Calculated properties

At the r2SCAN level, zincblende BaS shows a relative energy (rocksalt phase = 0) of 295.2 meV atom⁻¹.

At the PBE+D3(BJ) level, BiTaS2Se2 (P3m1) shows a DOS within ~0.2 eV of EF of 0.706 states/eV per atom.

At the PBE level, MoTiC2 (No. 164) shows a DOS within ~0.2 eV of EF of 0.494 states/eV per atom and an average Fermi velocity of 3.107 10⁵ m/s.

At the PBEsol level, Ni5Ge3 (No. 15) (uniaxial [001] strain of +1%) shows a lattice constant a of 10.68 Å, a lattice parameter b of 6.642 Å, a cell parameter along the c axis of 6.348 Å, a density ρ of 8.818 g cm⁻³, a mean NN distance of 2.357 Å and a minimum distance from Ni to its nearest neighbors of 2.328 Å.

At the r2SCAN level, BaSrHfTiO6 (No. 129) (-1.5% biaxial strain parallel to (001)) shows a strain energy of 7.526 meV atom⁻¹ and an average in-plane normal stress (+ tensile, − compressive) of -6.216 GPa.

At the r2SCAN level, ZrWN2 (No. 174) shows a cell volume per atom of 11.8 Å³ per atom.

According to PBEsol, hexagonal ZnS (+2% biaxial strain in (0001), no Poisson relaxation) has a computed band gap of 1.79 eV. Experimentally, unstrained ZnS (2H, P63mc) has a band gap of 3.91 eV (2 K, gap at Gamma).

At the r2SCAN+D3(BJ) level, Ga2AsN3 (No. 146) (remark: doubtful: it includes the strain energy of another functional's geometry) shows an E_form of 0.09 eV per atom.